First-principles data

Compound & Symmetry & Case & Theory & Result \\
\hline
BiSr$_2$BaLi$_3$Sb$_2$ & Amm2 & Mössbauer hyperfine parameters of 121Sb & r2SCAN+rVV10 & isomeric shift of Sb referred to InSb 1.41 mm/s; Sb quadrupole interaction eQV_zz 3.11 mm/s; electric field gradient V$_{zz}$ at Sb -7.10 ×10²¹ V/m²; η$_Q$(Sb) 0.49 \\
MgPd2Sb & Fm-3m & 121Sb Mössbauer spectrum & r2SCAN & isomeric shift of Sb referred to InSb 1.07 mm/s; Sb quadrupole interaction eQV_zz 0.00 mm/s \\
NdLi$_3$Sb$_2$ & P$\bar{3}$m1 & Mössbauer hyperfine parameters of 121Sb & r2SCAN & isomeric shift of Sb referred to InSb 1.59 mm/s; Sb quadrupole interaction eQV_zz -0.44 mm/s; electric field gradient V$_{zz}$ at Sb 1.00 ×10²¹ V/m²; η$_Q$(Sb) 0.00 \\
SbAs$_3$ & Pmmn & Mössbauer hyperfine parameters of 121Sb & r2SCAN & isomeric shift of Sb referred to InSb -3.03 mm/s; Sb quadrupole interaction eQV_zz 3.65 mm/s; electric field gradient V$_{zz}$ at Sb -8.32 ×10²¹ V/m²; η$_Q$(Sb) 0.13 \\
CsSbH$_2$Br$_8$ & P$\bar{1}$ & Mössbauer hyperfine parameters of 121Sb & r2SCAN+rVV10 & isomeric shift of Sb referred to InSb 2.71 mm/s; Sb quadrupole interaction eQV_zz 1.04 mm/s; electric field gradient V$_{zz}$ at Sb -2.38 ×10²¹ V/m²; η$_Q$(Sb) 0.54 \\
LiCs$_2$SbCl$_6$ & Fm$\bar{3}$m & Mössbauer hyperfine parameters of 121Sb & r2SCAN+rVV10 & isomeric shift of Sb referred to InSb -10.85 mm/s; Sb quadrupole interaction eQV_zz 0.00 mm/s \\
Y$_5$SbS$_4$ & Immm & Mössbauer hyperfine parameters of 121Sb & r2SCAN & isomeric shift of Sb referred to InSb 1.63 mm/s; Sb quadrupole interaction eQV_zz 1.73 mm/s; electric field gradient V$_{zz}$ at Sb -3.94 ×10²¹ V/m²; η$_Q$(Sb) 0.50 \\
C$_4$H$_{20}$I$_8$N$_2$O$_4$Sb$_2$ & P2$_1$/c & Mössbauer hyperfine parameters of 121Sb & r2SCAN+rVV10 & isomeric shift of Sb referred to InSb -8.10 mm/s; Sb quadrupole interaction eQV_zz 2.32 mm/s; electric field gradient V$_{zz}$ at Sb -5.30 ×10²¹ V/m²; η$_Q$(Sb) 0.41 \\
Y$_3$SbAs$_2$ & Immm & Mössbauer hyperfine parameters of 121Sb & r2SCAN+rVV10 & isomeric shift of Sb referred to InSb 1.43 mm/s; Sb quadrupole interaction eQV_zz 1.19 mm/s; electric field gradient V$_{zz}$ at Sb -2.70 ×10²¹ V/m²; η$_Q$(Sb) 0.39 \\
Ag$_3$Y$_3$SbS$_8$ & R$\bar{3}$m & Mössbauer hyperfine parameters of 121Sb & r2SCAN & isomeric shift of Sb referred to InSb -3.52 mm/s; Sb quadrupole interaction eQV_zz 1.31 mm/s; electric field gradient V$_{zz}$ at Sb -2.99 ×10²¹ V/m²; η$_Q$(Sb) 0.00 \\
SbSF & Pnma & 121Sb Mössbauer spectrum & r2SCAN+rVV10 & isomeric shift of Sb referred to InSb -7.30 mm/s; Sb quadrupole interaction eQV_zz 12.29 mm/s; electric field gradient V$_{zz}$ at Sb -28.0 ×10²¹ V/m²; η$_Q$(Sb) 0.04 \\
BiHf$_2$Sc$_2$Sb & I4mm & Mössbauer hyperfine parameters of 121Sb & r2SCAN & isomeric shift of Sb referred to InSb 2.23 mm/s; Sb quadrupole interaction eQV_zz 0.53 mm/s; electric field gradient V$_{zz}$ at Sb -1.20 ×10²¹ V/m²; η$_Q$(Sb) 0.00 \\
NaTl2SbO6 & R3 & 121Sb Mössbauer spectrum & r2SCAN & isomeric shift of Sb referred to InSb 7.66 mm/s; Sb quadrupole interaction eQV_zz -0.33 mm/s; electric field gradient V$_{zz}$ at Sb 0.76 ×10²¹ V/m²; η$_Q$(Sb) 0.00 \\
BiAu$_2$Sb$_2$ & R$\bar{3}$m & Mössbauer hyperfine parameters of 121Sb & r2SCAN+rVV10 & isomeric shift of Sb referred to InSb -1.38 mm/s; Sb quadrupole interaction eQV_zz -5.16 mm/s; electric field gradient V$_{zz}$ at Sb 11.8 ×10²¹ V/m²; η$_Q$(Sb) 0.00 \\
HfZrCSb & P-3m1 & 121Sb Mössbauer spectrum & r2SCAN & isomeric shift of Sb referred to InSb 0.43 mm/s; Sb quadrupole interaction eQV_zz 8.16 mm/s; electric field gradient V$_{zz}$ at Sb -18.6 ×10²¹ V/m²; η$_Q$(Sb) 0.00 \\
Y$_4$Sb$_3$ & I$\bar{4}$3d & Mössbauer hyperfine parameters of 121Sb & r2SCAN+rVV10 & isomeric shift of Sb referred to InSb 1.69 mm/s; Sb quadrupole interaction eQV_zz -3.42 mm/s; electric field gradient V$_{zz}$ at Sb 7.80 ×10²¹ V/m²; η$_Q$(Sb) 0.00 \\
RhSr$_2$SbO$_6$ & P2$_1$/c & Mössbauer hyperfine parameters of 121Sb & r2SCAN & isomeric shift of Sb referred to InSb 7.80 mm/s; Sb quadrupole interaction eQV_zz 0.29 mm/s; electric field gradient V$_{zz}$ at Sb -0.65 ×10²¹ V/m²; η$_Q$(Sb) 0.96 \\
TiSbS$_4$ & P2/m & Mössbauer hyperfine parameters of 121Sb & r2SCAN+rVV10 & isomeric shift of Sb referred to InSb -1.87 mm/s; Sb quadrupole interaction eQV_zz -1.27 mm/s; electric field gradient V$_{zz}$ at Sb 2.91 ×10²¹ V/m²; η$_Q$(Sb) 0.69 \\
Pd$_6$Fe$_2$Sb & Fmmm & Mössbauer hyperfine parameters of 121Sb & r2SCAN & isomeric shift of Sb referred to InSb 2.43 mm/s; Sb quadrupole interaction eQV_zz 1.31 mm/s; electric field gradient V$_{zz}$ at Sb -2.99 ×10²¹ V/m²; η$_Q$(Sb) 0.52 \\
IrBaSbO$_6$ & P312 & Mössbauer hyperfine parameters of 121Sb & r2SCAN & isomeric shift of Sb referred to InSb 6.40 mm/s; Sb quadrupole interaction eQV_zz -2.37 mm/s; electric field gradient V$_{zz}$ at Sb 5.41 ×10²¹ V/m²; η$_Q$(Sb) 0.00 \\
Mg6Bi3Sb & Cmc21 & 121Sb Mössbauer spectrum & r2SCAN+rVV10 & isomeric shift of Sb referred to InSb 1.39 mm/s; Sb quadrupole interaction eQV_zz 3.33 mm/s; electric field gradient V$_{zz}$ at Sb -7.60 ×10²¹ V/m²; η$_Q$(Sb) 0.21 \\
Cs$_8$Sb$_2$Se & Immm & Mössbauer hyperfine parameters of 121Sb & r2SCAN+rVV10 & isomeric shift of Sb referred to InSb 0.87 mm/s; Sb quadrupole interaction eQV_zz 2.32 mm/s; electric field gradient V$_{zz}$ at Sb -5.29 ×10²¹ V/m²; η$_Q$(Sb) 0.63 \\
CuRb$_4$CsSb$_2$ & R$\bar{3}$m & Mössbauer hyperfine parameters of 121Sb & r2SCAN+rVV10 & isomeric shift of Sb referred to InSb 1.17 mm/s; Sb quadrupole interaction eQV_zz -0.26 mm/s; electric field gradient V$_{zz}$ at Sb 0.58 ×10²¹ V/m²; η$_Q$(Sb) 0.00 \\
FrSb(AsO4)2 & P-3 & 121Sb Mössbauer spectrum & r2SCAN & isomeric shift of Sb referred to InSb 8.79 mm/s; Sb quadrupole interaction eQV_zz 0.33 mm/s; electric field gradient V$_{zz}$ at Sb -0.76 ×10²¹ V/m²; η$_Q$(Sb) 0.00 \\
Pd$_2$La$_2$SbAs & P$\bar{6}$m2 & Mössbauer hyperfine parameters of 121Sb & r2SCAN & isomeric shift of Sb referred to InSb 2.12 mm/s; Sb quadrupole interaction eQV_zz 2.66 mm/s; electric field gradient V$_{zz}$ at Sb -6.07 ×10²¹ V/m²; η$_Q$(Sb) 0.00 \\
GaMg$_2$SbO$_6$ & R3 & Mössbauer hyperfine parameters of 121Sb & r2SCAN & isomeric shift of Sb referred to InSb 7.94 mm/s; Sb quadrupole interaction eQV_zz -0.66 mm/s; electric field gradient V$_{zz}$ at Sb 1.51 ×10²¹ V/m²; η$_Q$(Sb) 0.00 \\
Nb6AlSb & Pm-3 & 121Sb Mössbauer spectrum & r2SCAN & isomeric shift of Sb referred to InSb 3.14 mm/s; Sb quadrupole interaction eQV_zz 0.00 mm/s \\
FeCaSbO$_5$ & C2/c & Mössbauer hyperfine parameters of 121Sb & r2SCAN & isomeric shift of Sb referred to InSb 8.29 mm/s; Sb quadrupole interaction eQV_zz 1.73 mm/s; electric field gradient V$_{zz}$ at Sb -3.96 ×10²¹ V/m²; η$_Q$(Sb) 0.48 \\
SnPd$_8$Sb$_2$ & C2/m & Mössbauer hyperfine parameters of 121Sb & r2SCAN & isomeric shift of Sb referred to InSb 1.34 mm/s; Sb quadrupole interaction eQV_zz 3.22 mm/s; electric field gradient V$_{zz}$ at Sb -7.34 ×10²¹ V/m²; η$_Q$(Sb) 0.73 \\
Sn$_2$Ni$_8$Sb & Immm & Mössbauer hyperfine parameters of 121Sb & r2SCAN & isomeric shift of Sb referred to InSb 3.52 mm/s; Sb quadrupole interaction eQV_zz 2.57 mm/s; electric field gradient V$_{zz}$ at Sb -5.87 ×10²¹ V/m²; η$_Q$(Sb) 0.35 \\
CoSbO$_4$ & Cmmm & Mössbauer hyperfine parameters of 121Sb & r2SCAN & isomeric shift of Sb referred to InSb 7.91 mm/s; Sb quadrupole interaction eQV_zz 4.18 mm/s; electric field gradient V$_{zz}$ at Sb -9.54 ×10²¹ V/m²; η$_Q$(Sb) 0.87 \\
SnBa$_2$SbS$_5$ & Cmc2$_1$ & Mössbauer hyperfine parameters of 121Sb & r2SCAN+rVV10 & isomeric shift of Sb referred to InSb -7.10 mm/s; Sb quadrupole interaction eQV_zz 7.62 mm/s; electric field gradient V$_{zz}$ at Sb 17.4 ×10²¹ V/m²; η$_Q$(Sb) 0.98 \\